DFT results

ordered IrRhZnAl0.25In0.75 in P-43m was studied in MACE-MPA-0 (machine-learned potential), where its energy of mixing from IrRhZnAl and IrRhZnIn in the P-43m structure equals 33.07 meV/atom, its Poisson's ratio (Hill average) equals 0.322, its longitudinal speed of sound in a polycrystal equals 4.586 km/s, its transverse speed of sound in a polycrystal equals 2.350 km/s and its elastic Debye temperature equals 317.1 K.